Computed values

DFT-PBE predicts that P on the Te site (next to 6 Sn) in Sn<sub>3</sub>PbTe<sub>4</sub> [No. 221] (1 in every 16 substituted) (remark: doubtful) has an energy of substitution of 0.93 eV. DFT-PBE predicts that Au on the Mg site in η-MgZn<sub>2</sub> [No. 194] (1 in every 12 substituted) (remark: doubtful: it includes the strain energy of another functional's geometry) has an energy of substitution of -0.21 eV. DFT-r2SCAN gives As on the C site (site 1 of 4) in SnSi<sub>3</sub>C<sub>4</sub> [No. 156] ((0001) biaxial strain ε<sub>∥</sub> = -1.5% (ordered-cell indexing), 1 of 16 sublattice sites) an energy of substitution of 3.81 eV. PET-OMat-S (machine-learned potential) predicts that Au substituting for Pd in SrPd2Ge2 [I4/mmm] (1 in 10) has an energy of substitution of 0.55 eV. MACE-MPA-0 (machine-learned potential) gives N on the O site (site 1 of 2) in Na<sub>2</sub>TaNbO<sub>6</sub> [No. 146] (1 in every 18 substituted) an energy of substitution of 4.55 eV. DFT-PBEsol predicts that P substituting for O (site 3 of 5) in SiO2 [C2] (1 in 16) (remark: doubtful) has an energy of substitution of 6.03 eV. r2SCAN+D3(BJ)-ATM predicts that Te on the Sb site in orthorhombic ZnSb (1 in every 16 substituted) (remark: doubtful: it includes the strain energy of another functional's geometry) has an energy of substitution of 0.35 eV. SevenNet-l3i5 (machine-learned potential) gives Lu on the Ba site in CaC2-type BaO<sub>2</sub> (1 in every 8 substituted) an energy of substitution of -1.52 eV. PBE+D3(BJ) predicts that As substituting for N in wurtzite AlN [P63mc] (1 in 18) (remark: doubtful: it includes the strain energy of another functional's geometry) has an energy of substitution of 5.49 eV. MACE-MPA-0 (machine-learned potential) predicts that Sb substituting for Sn in SnMoSe4 [P-6m2] (1 in 4) (remark: doubtful: it includes the strain energy of another functional's geometry) has an energy of substitution of 0.64 eV. DFT-PBE predicts that a substitutional Mn impurity in Fe [No. 139] (1 in every 32 substituted) has an energy of substitution of -0.16 eV. DFT-r2SCAN predicts that Br on the S site (next to 3 Mo) in WMoS<sub>2</sub>Se<sub>2</sub> [No. 156] (1 in every 8 substituted) (remark: doubtful: it includes the strain energy of another functional's geometry) has an energy of substitution of 1.48 eV. DFT-r2SCAN gives Nb on the Ta site in TaP [No. 109] (1 in every 18 substituted) an energy of substitution of -0.20 eV. DFT-PBEsol predicts that Mg on the Ti site (next to 10 Pd and 4 Ti) in Ti<sub>3</sub>Pd<sub>5</sub> [No. 123] (1 in every 12 substituted) has an energy of substitution of 0.77 eV. PET-OMAD-S (machine-learned potential) predicts that Mg on the Li site in LiBC [No. 194] (1 in every 18 substituted) has an energy of substitution of 0.40 eV. DFT-PBEsol gives P on the C site in Hf<sub>3</sub>CN<sub>2</sub> [No. 12] (1 in every 5 substituted) an energy of substitution of 1.77 eV. DFT-PBEsol gives O on the N site (next to 1 Hf, 3 Nb and 2 Ta) in HfTaNb<sub>4</sub>N<sub>6</sub> [No. 6] (1 in every 12 substituted) an energy of substitution of -0.76 eV. vdW-DF-cx gives Ta on the Hf site in Al<sub>4</sub>Hf<sub>2</sub>C<sub>5</sub> [No. 12] (1 in every 6 substituted) (remark: doubtful: it includes the strain energy of another functional's geometry) an energy of substitution of 0.76 eV. r2SCAN+rVV10 gives In on the Sn site in dolomite-type SrB<sub>2</sub>SnO<sub>6</sub> (1 in every 4 substituted) an energy of substitution of 2.48 eV. SevenNet-l3i5 (machine-learned potential) predicts that N on the O site (site 1 of 4) in Sr<sub>3</sub>Ti<sub>2</sub>SnO<sub>9</sub> [No. 123] (1 in every 18 substituted) has an energy of substitution of 4.90 eV. DFT-PBEsol gives Bi on the Pb site in PbSiGe<sub>2</sub> [No. 160] (1 in every 7 substituted) an energy of substitution of 0.11 eV. rev-vdW-DF2 predicts that Pb on the Sb site (site 1 of 2) in Ge<sub>2</sub>Sb<sub>2</sub>Te<sub>5</sub> [No. 8] (1 in every 8 substituted) (remark: doubtful: it includes the strain energy of another functional's geometry) has an energy of substitution of -0.22 eV. RPBE predicts that Ge on the Al site in GaAlNP [No. 160] (1 in every 7 substituted) (remark: doubtful: it includes the strain energy of another functional's geometry) has an energy of substitution of 1.25 eV. DFT-PBE gives W on the Nb site in SbNbS<sub>4</sub> [No. 187] (1 in every 4 substituted) (remark: doubtful: it includes the strain energy of another functional's geometry) an energy of substitution of 1.01 eV. PBE+D3(BJ) predicts that Br substituting for Se in HfSn2S5Se [P3m1] (1 in 4) has an energy of substitution of -0.49 eV. PET-OMAD-S (machine-learned potential) predicts that Pt on the Cu site (site 1 of 2) in Cu<sub>2</sub>ZnGeSe<sub>4</sub> [No. 82] (1 in every 8 substituted) has an energy of substitution of 1.12 eV. WC gives Hg on the Al site in In<sub>2</sub>AlAsSb<sub>2</sub> [No. 8] (1 in every 5 substituted) (remark: doubtful: it includes the strain energy of another functional's geometry) an energy of substitution of 0.87 eV. revPBE+D3(BJ) gives Ga on the Al site in Al<sub>2</sub>AsP [No. 115] (1 in every 16 substituted) (remark: doubtful: it includes the strain energy of another functional's geometry) an energy of substitution of 0.25 eV. MACE-MPA-0+D3(BJ) (machine-learned potential) predicts that C substituting for N in CdZrN2 [R-3m] (1 in 14) has an energy of substitution of 2.43 eV. SevenNet-l3i5 (machine-learned potential) gives Ge substituting for P in InGaP2 [R-3m] (1 in 14) an energy of substitution of -1.09 eV. MACE-MPA-0 (machine-learned potential) gives Ge substituting for Al in CaLaAlO4 [I4mm] (1 in 5) an energy of substitution of 4.52 eV. PET-OMat-S (machine-learned potential) predicts that Sn on the Al site in In<sub>2</sub>GaAlAs<sub>4</sub> [No. 82] (1 in every 4 substituted) has an energy of substitution of 0.98 eV.